compound	space group	system	theory	remark	result
interstitial H atom in amorphous InGaSnZnO of composition In:Ga:Sn:Zn = 2:1:1:2	-	-	DD-PBE0	a learned potential made the glass; not checked against measurements; only 9 of 18 sites gave a value; in r2SCAN it would probably ionise first at some sites; a larger cell would probably lower r2SCAN's barrier at most sites	SD over sites of the lowest one-hop barrier from H on a metal to a hydroxyl, charge state -1 0.37 eV
monoclinic ZrO2	P21/c	Mg on Zr's site next to N on O's site, charge +3, on the O site with 3 Zr at 2.05 to 2.16 Å	r²SCAN	-	Bader effective charge of an individual O atom at a distance of 1.3 Å from the defect center -0.76 e; Bader effective charge of an individual O atom at a distance of 1.4 Å from the defect center -0.74 e; Bader effective charge of an individual O atom at a distance of 2.4 Å from the defect center -1.43 e; Bader effective charge of an individual O atom at a distance of 2.7 Å from the defect center -1.38 e; Bader effective charge of an individual Zr atom at a distance of 2.9 Å from the defect center 2.59 e; ⟨q_Bader⟩ over 2 O atoms at 2.9 Å from the defect centre -1.38 e
amorphous 3:2:1 indium-gallium-zinc oxide	-	O atom (neighbours Zn at 1.94 Å (which has 4 O), Zn at 1.95 Å (4 O), In at 2.15 Å (4 O), In at 2.46 Å (6 O); 2.62 Å from the defect) at an O vacancy holding one H (charge -1; as H on metal; the missing O was bonded to 1 In, 1 Ga and 1 Zn; nearest metals Zn at 1.9 Å, Ga at 1.9 Å, In at 2.2 Å, Ga at 3.2 Å and In at 3.7 Å)	HSE06 on r2SCAN geometries	such values missed their lab check; a learned potential made the glass; metals trap two of the electrons, and in HSE06 such forms are almost never as stable as charge +1	¹⁷O quadrupolar coupling constant C_Q 3.28 MHz; EFG tensor asymmetry 0.23
otherwise clean Ge(001)-2×1	-	reaction SiHCl2* → SiHCl* + Cl* (decomposition of an adsorbed fragment; the group's Cl moves to a surface Ge atom that is three or more bonds from its site, and its Si atom bonds to a surface Ge atom that is two bonds from its site) at the two atoms of one dimer (Ge-SiHCl2 and Ge-H), 2.56 nm² cell	HSE06-D3(BJ)//r2SCAN+rVV10	not checked against measurements; a state with two lone dangling bonds may have a lower, spin-polarized form; the reference surface relaxed to a lower form	energy change of the reaction 0.66 eV
hydroxylated α-Al2O3(0001) (15.3 bridging OH/nm²)	-	band of the bend of OH bonded to two Al and Ru (the higher in wavenumber of 2 such; one mode per cell) at the reacting site after the step Ru(dmbd)(CO)3 → Ru(dmbd)(CO)2* + CO (dmbd = 2,3-dimethylbutadiene), lateral cell size 1.4 nm²	PBEsol	not checked against measurements; the product may have lower forms	infrared intensity per cell for polarization perpendicular to the surface 36 km/mol
amorphous In-Zn oxide (In:Zn = 5:1)	-	O atom (bonded to 3 In and 1 Zn; 2.79 Å from the defect) at an O vacancy holding two H (charge +2; as one H on metal and a hydroxyl; the missing O was bonded to 3 In; nearest metals In at 2.0 Å, In at 2.3 Å, In at 2.7 Å, Zn at 2.8 Å and In at 3.5 Å)	r²SCAN	not checked against measurements; a learned potential made the glass; without the cell's charged background, about 0.2 eV higher per unit of positive charge; with the core hole its sign may differ	O 1s XPS binding energy shift (initial-state approximation) referenced to the mean of all O sites in the defect-free film 0.13 eV; O 1s BE shift (initial state only, same atom, defective minus pristine) 0.34 eV
MoCpN adsorbed on Mo(110) precovered with 10.7 O per nm²	-	1.12 nm² cell	rev-vdW-DF2	the layer has a lower arrangement that the search missed	d_min(Mo_ads-Mo_surf) 2.65 Å; minimum adsorbate–surface N–Mo distance 2.01 Å; longest molybdenum-carbon bond length in the adsorbate 2.38 Å; r_max(C–C), adsorbate-internal bonds 1.43 Å; intra-adsorbate Mo–N bond length 1.95 Å
single nitrogen vacancy near the interface of fully strained Al0.25Ga0.75N on (0001)-oriented GaN	-	1.0 Å into the Al0.25Ga0.75N from interface 1, the Ga face, (0001), of GaN against Al0.25Ga0.75N, total charge +1, reaction: the N vacancy + H2 → 2 H on its cations	HISS + transition-state theory with a kT/h prefactor	one path at one site in one model; not checked against measurements	log10 kr (s⁻¹, ZPE-corrected, T = 125 °C) -14.3; log10 kr (s⁻¹, ZPE-corrected, T = 400 °C) -2.9
W(110) with 0.5 ML O in threefold hollows, (2×1)	-	band of the C-H stretch of CH3 bonded to N (mixed with the symmetric C-H stretch of CH3 bonded to Si; the higher in wavenumber of 2 such; one mode per cell) at the reacting site after the step SiMe3(NMe2) → SiMe3* + NMe2*, lateral cell size 1.1 nm²	r2SCAN+rVV10	the product may have lower forms	avg. bond length (stretching bonds) 1.097 Å; longitudinal Cartesian force constant between the bonded atoms 28.8 eV/Å²; relative weight of the specified vibration in the band 65 %
β-Si3N4(0001) (NH2: 6.0 nm⁻², NH: 6.0 nm⁻²)	-	band of the Si-N stretch of NH2 bonded to Si (mixed with the motion of the slab's own bonds; 6 modes per cell) at the reacting site after the step N-H* + MoF6 → N-MoF5* + HF, lateral cell size 1.5 nm²	r2SCAN+rVV10	not checked against measurements; other bonds also changed, which the equation doesn't show; the product may have lower forms	infrared intensity per cell for polarization perpendicular to the surface 72 km/mol
monoclinic HfO2(-111) hydroxylated to 2.3 bridged and 2.3 terminal OH groups/nm²	-	Hf atom (bonded to 4 O, and to 2 O of the surface) of intact adsorbed Hf(OtBu)4, θ = 0.57 nm⁻²	r2SCAN ΔSCF on r2SCAN+rVV10 geometries	its lab check passed, but had no case like this; less sure for a transition metal in a compound	Hf 4f7/2 BE shift from the substrate signal 0.04 eV; Hf 4f7/2 initial-state shift vs. the substrate line -0.19 eV; Hf 4f7/2 core-level shift from the substrate line (final-state part only) 0.23 eV
reaction AlH3(N(CH3)3)* → AlH2(N(CH3)3)* + H* on Al/Rh-terminated RhAl(110) precovered with 15.8 Rh per nm²	-	simulation cell of 1.01 nm² in the surface plane	optB88-vdW//rev-vdW-DF2	the same calculation in rev-vdW-DF2 missed its lab check on clean surfaces' barriers	transition-state energy referenced to the vapour-phase reactant -3.51 eV
Si0.5Ge0.5(100), with OH on each dimer's Si and H on its Ge, on alternate sides of the row	-	etch step (*Ge)2(*GeH)Si(OH) + HF(g) + H2O(g) → (*Ge)(*GeH)SiF(OH) + *GeH + H2O(g) (HF breaking the Si-Ge back bond, with H2O as the proton's relay), at the Si that starts bonded to O at 1.66, Ge at 2.39, Ge at 2.39 and Ge at 2.46 Å, whose 2.39 Å bond breaks, 1.22 nm² cell	r2SCAN+rVV10	one random arrangement of the alloy	ZPE correction to the activation energy from the adsorbed state -0.14 eV; ZPE(TS) − ZPE(separated reactants) 0.06 eV; vibrational zero-point term in the energy of co-adsorption of both unreacted molecules 0.20 eV; ZPE contribution to the overall reaction energy (reactants and products both separated) 0.05 eV
alpha-GaN	-	Fe–vacancy complex (Fe(Ga)–V(Ga)), most stable geometry for each charge state	DD-r2SCAN	the spin is unsure; not checked against measurements	V_rel (q = 0) 3.8 Å3; dE_f/dε for biaxial strain in the (001) plane, tension positive, q = 0 -86 meV/%; dE_f/dε for uniaxial stress ∥ [100] (ε > 0 in tension, q = 0, min. over orientations) -31 meV/%; highest slope of formation energy vs. tensile strain among defect orientations, uniaxial stress along [100], charge 0 -25 meV/%
hexagonal La2O3	-	Ir incorporated on the La sublattice	HSE06	this charge state isn't settled	nearest-neighbour Ir–O distance, charge state +1 1.88 Å; magnitude of the Ir displacement from its lattice site for defect charge +1 1.01 Å; nearest-neighbour Ir–O distance, charge state 0 1.87 Å; magnitude of the Ir displacement from its lattice site for defect charge 0 1.09 Å; nearest-neighbour Ir–O distance, charge state -1 1.97 Å; magnitude of the Ir displacement from its lattice site for defect charge -1 1.20 Å
TMS-silylated amorphous SiO2 with 2.1 O-SiMe3 and 2.1 OH per nm²	-	C atom (in C5H10O2; bonded to 3 H and C; one of 3 alike) of reacted tBuCOOH (turned into C6H13O2 (with CH3 from the slab, on Si)), θ = 0.69 nm⁻²	PBEsol ΔSCF on r2SCAN+rVV10 geometries	its lab check passed, but had no case like this; one small patch, and a learned potential made the glass; the surface is metastable, as it has a lower form; other products may be lower	C 1s BE (vs. E_vac of the adsorbate-free surface, one-point calibration to experiment) 289.32 eV
the reaction Ni(PF3)4* → Ni(PF3)3* + PF3* on Ni/Si-terminated NiSi(111) precovered with 5.2 Cl per nm²	-	1.54 nm² cell	RPBE//rev-vdW-DF2	the barrier may be too high, as the path starts above the reactants' lowest state; the layer rearranges into a higher form than its reference, and a lower one may exist; the search may have missed a lower arrangement of the layer; the reactant is unbound in this method, so this means little	ETS − EIS, with the adsorbed reactant as initial state 1.64 eV
O vacancy close to the Ge(001)/GeO2 interface	-	5.1 Å into the amorphous GeO2 from interface 2, total charge 0, reaction: Ge-Ge + a free H atom → Ge• + H-Ge, or a bridge of H	LC-ωPBE + transition-state theory with a kT/h prefactor	one path at one site in one model; not checked against measurements	log10 kr (s⁻¹, ZPE-corrected, T = 125 °C) -14.7; log10 kr (s⁻¹, ZPE-corrected, T = 400 °C) -3.2
TaN	P-6m2, hexagonal	(10-10) cleavage through a layer of substitutional Cl on N sites, WC prototype, Cl coverage 2.95 nm⁻², i.e. 1 Cl per 4 primitive in-plane cells, charge-neutral supercell, cut through an interplanar gap of 1.70 Å, one face N-terminated and the other Ta-terminated	RPBE on rescaled r2SCAN geometries	not checked against measurements; may be of another magnetic state	rigid ΔW_sep per Cl atom (doped minus pure crystal) -4.77 eV; maximum traction under rigid separation (estimated at the r2SCAN peak-traction opening) 43.0 GPa; relative change in peak traction compared with the pure crystal, estimated at the r2SCAN peak opening -22.2 %
BeO (wurtzite), Zn content 16.7% of cation sites	-	fully relaxed, one Be40Zn8O48 SQS, uniform switching through the layered hexagonal (P6_3/mmc) structure	r2SCAN+rVV10	not checked against measurements	polarization switching barrier 265.7 meV per formula unit; reaction energy of polarization switching, E_final − E_initial, without dopant rearrangement 0.4 meV per formula unit
amorphous InGaZnO4 with 6.9 OH per nm²	-	band of the antisymmetric C-H stretch of CH3 bonded to C (mixed with the antisymmetric C-H stretch of CH2 bonded to C and Zn; 3 modes per cell) at the reacting site before the step O-H* + O-ZnEt* → (O)2Zn* + C2H6 (earlier: ZnEt2 binds at O-H and loses Et as C2H6), 1.2 nm² cell	r2SCAN+rVV10	such values missed their lab check in r2SCAN+rVV10; one small patch, and a learned potential made the glass	min. harmonic freq. in the band 3053 cm^-1; upper end of the band's harmonic frequency range 3076 cm^-1; harmonic vibrational frequency for an electric field normal to the surface 3053 cm^-1; harmonic IR band position for light polarized parallel to the surface 3075 cm^-1
3C-SiC	F-43m	Sn migration by the vacancy mechanism, path: the lowest for long-range travel, on Si's site, paired with a vacancy of Si, charge +1	r²SCAN	not checked against measurements	migration energy 7.22 eV; migration volume ΔVm = ∂Em/∂P 12.7 Å3; dE_m/dε for in-plane biaxial strain, (001) plane (ε > 0 in tension, min. over orientations) -430 meV/%; highest slope of migration energy vs. tensile biaxial strain in the (001) plane among hop orientations 32 meV/%; (∂Em/∂ε)_min over orientations, uniaxial stress along [110], tension positive -238 meV/%; maximum strain derivative of the migration barrier over orientations, uniaxial stress along [110] (tensile strain positive) 22 meV/%
HfZrO4	Pc	Mg on Hf's site next to a vacancy of O, polar orthorhombic phase, Hf and Zr in alternate (001) planes, charge +1, spin 1/2, on the O site with 2 Hf and 1 Zr at a mean 2.11 Å, about C1 symmetry, nucleus: O with 1 Hf at 2.09 Å and 2 Zr at 2.09 to 2.15 Å, 2.62 Å from the atom with the most spin	HSE06	this charge is never the stable one	Fermi contact hyperfine coupling a_iso of ¹⁷O -5.77 MHz; ¹⁷O anisotropic HFCC A_aniso (A∥ = A_iso + 2A_aniso) -5.30 MHz; ¹⁷O NQCC 1.06 MHz; asymmetry parameter of the electric-field-gradient (EFG) tensor 0.50; spin-up minus spin-down electron count in the atom's Voronoi cell 0.028 electrons; l = 0 projected spin population in the atom's PAW sphere 0.001 electrons
diamond cubic Si	-	Al–Ni complex (Al(Si)–Ni(i)), overall spin moment 1 μB when the defect charge is 0, 0 μB when it is -1	HISS	this method missed its lab check	charge-state transition level (0/-1) referenced to the VBM 1.00 eV; charge-state transition level (0/-1) under the CBM 0.43 eV